At the PBEsol on HSE06 geometries level, the (Vac$_{\mathrm{O}}$ + Vac$_{\mathrm{O}}$) complex in m-ZrO$_2$ (charge -1, spin 1/2, on the O site with 4 Zr at a mean 2.21 Å and the O site with 4 Zr at a mean 2.21 Å, about Ci symmetry, nucleus: Zr with 6 O at 2.05 to 2.26 Å, 3.46 Å from the atom with the most spin, mean of 2 alike) (remark: hardly checked against measurements for such a metal; much of the isotropic part may be the PAW potential's error; the isotropic part is numerically unsure by about 3 MHz; the orbital term is left out, and may be large; the isotropic part lacks core polarization) shows an isotropic component of the ⁹¹Zr hyperfine tensor of -2.04 MHz.

According to HSE06, an Al$_{\mathrm{Zr}}$ center in ordered Hf$_{0.5}$Zr$_{0.5}$O$_2$ (No. 7) (polar orthorhombic phase, Hf and Zr in alternate (001) planes, charge 0, spin 1/2, about C1 symmetry, nucleus: Zr with 7 O at 2.03 to 2.31 Å, 4.79 Å from the atom with the most spin) (remark: a lower, rearranged state exists; the isotropic part is numerically unsure by about 3 MHz; the isotropic part lacks core polarization) has an isotropic component of the ⁹¹Zr hyperfine tensor of -2.24 MHz.

At the r2SCAN on HSE06 geometries level, a N$_{\mathrm{O}}$ center in zircon-type ZrSiO$_4$ (charge 0, spin 1/2, about Cs symmetry, nucleus: Zr with 7 O at 2.12 to 2.30 Å and 1 N at 2.19 Å, 2.19 Å from the atom with the most spin) (remark: the isotropic part is numerically unsure by about 3 MHz; the isotropic part lacks core polarization; in a test radical the isotropic part was over 25% off the all-electron value) shows an isotropic component of the ⁹¹Zr hyperfine tensor of 14.7 MHz.